Crystal & Space group & Case & Method & Surface energy per unit area [J/m^2] & measured \\
\hline
NaAlH4 & I41/a & (101) surface & DFT-r2SCAN & 0.24 & - \\
CdAgY(10$\bar{1}$1) surface & P$\bar{6}$2m & - & DFT-PBEsol & 1.20 & - \\
NaPd3Si2 & Imma & (001) surface & DFT-PBEsol & 1.36 & - \\
NiScSi$_2$(001) surface & Cmcm & no spin & DFT-r2SCAN & 1.56 & - \\
cubic BAs(110) surface & F$\bar{4}$3m & - & DFT-r2SCAN & 1.60 & - \\
Sr2CuO2Cl2 & I4/mmm & (001) surface & DFT-r2SCAN & 0.13 & - \\
CdAg$_3$Mg$_2$La$_3$(100) surface & Amm2 & - & DFT-r2SCAN & 0.95 & - \\
ZnTe & F-43m & (110) surface & DFT-r2SCAN & 0.32 & surface energy = 0.56 J/m² ((110) face, fracture energy, fracture experiments) \\